Simulation summary

Calculations on Cl⁻ production by DEA to gas-phase SiF2Cl with SiF2 as the neutral fragment with r2SCAN-D4//ωB97X-D3(BJ) (remark: not checked against measurements) yield a thermochemical threshold at 0 K of -0.58 eV.
Calculations on dissociative electron ionisation of an isolated AlCl2(SH) molecule giving neutral AlCl(SH), Cl⁺ and 2 outgoing electrons with PBE0-D3(BJ)//ωB97X-D3(BJ) (remark: not checked against measurements) yield a thermochemical threshold at 0 K of 17.81 eV.
With ωB97X-D3(BJ), we obtain for gaseous CoCl2(SMe2) (name: dichloro(dimethyl sulfide)cobalt) a Hirshfeld atomic charge of Co of 0.32 e, a Hirshfeld atomic charge of each Cl of -0.31 e, a Hirshfeld charge on the dimethyl sulfide ligand of 0.29 e, a Hirshfeld atomic spin population of cobalt of 2.66, a spin population (Hirshfeld) of each chlorine atom of 0.12 and a Hirshfeld spin population on the dimethyl sulfide ligand of 0.10.
Calculations on O interstitial in amorphous In-Ga-O (In:Ga = 1:1) (local structure when q = 0: peroxide unit, one O bound to Ga/In at 1.91/2.34 Å, the other to In/In at 2.13/2.28 Å) with HISS (remark: a learned potential made the glass; not checked against measurements, and a related check on crystals missed; a single hole may be bound too weakly; one site in one model; includes a lasting rearrangement of the glass) yield an effective Hubbard correlation energy U of the defect of -0.63 eV.
With r2SCAN meta-GGA, we obtain for N on O's site in HfZrO4 (P-1) (an ordered alloy, on the 2i site with 1 Hf + 2 Zr + 1 O neighbours at a mean 2.20 Å) a μ_N in the PAW sphere at defect charge state q = +2 of 0.54 μ_B and a μ_N in the PAW sphere at defect charge state q = 0 of 0.53 μ_B.
With r2SCAN with semicore states, we obtain for an O atom (bonded to 2 Ga and 1 Zn at 1.80 to 2.00 Å) in amorphous InGaZnO4 of low density (5.53 g/cm³) (defect-free, quenched sample 2) (remark: such values missed their lab check; a learned potential made the glass) an electric quadrupole coupling constant C_Q of the O-17 nucleus of -4.10 MHz.
Calculations on Zn(C2H5) adsorbed on Ru(0001) with optB88-vdW//rev-vdW-DF2 (remark: the same calculation in rev-vdW-DF2 missed its lab check) yield a reaction energy of formation from solid zinc, gaseous CH4 and gaseous H2 of 0.58 eV.
Calculations on the gas-phase reaction BMe(OMe)2 → BMe(OMe) + OMe with a collision-limit estimate on CCSD(T)//PBE0-D3(BJ) (remark: not checked against measurements) yield a log₁₀ of the upper-bound high-pressure-limit rate coefficient in s⁻¹ at 200 °C of -42.7, a log₁₀ of the upper-bound high-pressure-limit rate coefficient in s⁻¹ at 300 °C of -31.9 and a log₁₀ of the upper-bound high-pressure-limit rate coefficient in s⁻¹ at 400 °C of -24.3.